r2SCAN+D3(BJ) gives BrHHfTe (space group R3m, No. 160) a lowest optical phonon at the zone centre (negative if imaginary) of 107.9 cm⁻¹.